{"compound": "bare Rh(111)", "system": "ordered monolayer of the thiol C7H8S (R-SH → RS* + ½ H2, R = benzyl)", "method": "r²SCAN+rVV10 on rev-vdW-DF2 geometries", "remark": "not checked against measurements; a small difference, which magnifies errors", "ΔE per added molecule (3.22 → 4.02 molecules/nm², ΔE < 0 favorable) [eV]": -2.3, "ΔE per added molecule (4.02 → 4.60 molecules/nm², ΔE < 0 favorable) [eV]": -1.1}
{"compound": "bare Cu(100) surface", "system": "ordered monolayer of the thiol C11H22S (R-SH → RS* + ½ H2, R = undec-10-enyl)", "method": "rev-vdW-DF2", "remark": "not checked against measurements; without the metal adatoms that real thiolates bind; a small difference, which magnifies errors", "ΔE per added molecule (3.94 → 4.51 molecules/nm², ΔE < 0 favorable) [eV]": -2.2, "ΔE per added molecule (4.51 → 5.26 molecules/nm², ΔE < 0 favorable) [eV]": -2.1}
{"compound": "bare Ir(111)", "system": "ordered monolayer of the carboxylic acid C13H26O2 (R-COOH → RCOO* + ½ H2, R = dodecyl)", "method": "r²SCAN+rVV10 on rev-vdW-DF2 geometries", "remark": "not checked against measurements; a thicker slab probably binds a little more strongly; a small difference, which magnifies errors", "ΔE per added molecule (3.93 → 4.49 molecules/nm², ΔE < 0 favorable) [eV]": -2.4, "ΔE per added molecule (4.49 → 5.24 molecules/nm², ΔE < 0 favorable) [eV]": -0.7}
{"compound": "bare Ag(111) surface", "system": "ordered monolayer of the alkyne C10H18 (R-C≡CH → RCC* + ½ H2, R = octyl)", "method": "r²SCAN+rVV10 on rev-vdW-DF2 geometries", "remark": "not checked against measurements; a small difference, which magnifies errors", "ΔE per added molecule (3.97 → 4.63 molecules/nm², ΔE < 0 favorable) [eV]": -1.0, "ΔE per added molecule (4.63 → 5.56 molecules/nm², ΔE < 0 favorable) [eV]": -0.7}